Simulation summary

Formula	Case	Theory	Remark	Result
the 180° domain wall on (010) in polar orthorhombic (Pca21) ZrO2	with the tetragonal pattern reversed and the polar layers in register, which is locally Pbca, strained across the polar axis by 0% along a and -1.5% along b	HSE06 on r2SCAN+rVV10 geometries	not checked against measurements	calculated E$_g$ (of a single domain, on the supercell's k-mesh) 5.50 eV; calculated E$_g$ (with the walls, on the supercell's k-mesh) 5.46 eV; upward shift of the valence band top from its single-domain position -0.01 eV; conduction band edge relative to a single domain's -0.05 eV
fluorosilicate glass (SiOF) with 7% F (modelled as Si36F8O68)	one N2 molecule	rev-vdW-DF2 on r2SCAN+rVV10 geometries	not checked against measurements; the glass is a bond-switching model	solution energy E$_{sol}$ at the lowest-energy site (gas-phase reference, negative = bound, median over 5 simulation cells) -0.25 eV
rutile TiO2 with 4 Ge for Ti in 8 formula units	one quasi-random cell, stress-free, space group Cm	r2SCAN+rVV10	not checked against measurements	average length of the bonds to titanium 1.944 Å; minimum first-shell bond length R$_{min}$ of Ti 1.912 Å; Ti effective coordination number 6; maximum deviation of titanium from its ideal crystallographic position 0.08 Å; average length of the bonds to germanium 1.900 Å; minimum first-shell bond length R$_{min}$ of Ge 1.880 Å
a-SiO$_2$ (4.1 OH/nm²)	reaction O-[C3H9Si]* + CoCp2 → O-Co(C5H5)* + [C3H9Si]C5H5 (CoCp2 = bis(cyclopentadienyl)cobalt) at a full inhibitor layer of (dimethylamino)trimethylsilane (bound by SiMe3(NMe2) + H* → SiC3H9* + C2H7N; 2.8 per nm²), 1.45 nm² surface unit cell	r2SCAN+rVV10	not checked against measurements; from a constrained structure, not a true saddle; one patch of a glass that a learned potential made; the slab has a lower form	E$_{TS}$ relative to the separated reactants 3.02 eV; E$_a$ from the adsorbed state 3.54 eV